DFT results

Crystal & Space group & Theory & Result \\
\hline
LuGaO & P4/nmm & r2SCAN meta-GGA & mass per unit volume 8.12 g/cm3; formation energy with respect to competing phases 116 meV atom⁻¹; atomization energy per atom 5.59 eV per atom; total DOS at the Fermi energy 0.33 per eV per atom \\
BeH(BH4) & C2221 & r2SCAN meta-GGA & mass per unit volume 0.58 g/cm3; formation energy with respect to competing phases 48 meV atom⁻¹; atomization energy per atom 3.17 eV per atom \\
Ga3P4 & Pmn21 & r2SCAN+rVV10 & mass per unit volume 4.01 g/cm3; formation energy with respect to competing phases 48 meV atom⁻¹; atomization energy per atom 3.72 eV per atom; total DOS at the Fermi energy 0.03 per eV per atom \\
Y2Cr3Sn5 & P4/mnc & r2SCAN meta-GGA & mass per unit volume 6.75 g/cm3; formation energy with respect to competing phases 123 meV atom⁻¹; atomization energy per atom 3.76 eV per atom; total DOS at the Fermi energy 0.42 per eV per atom \\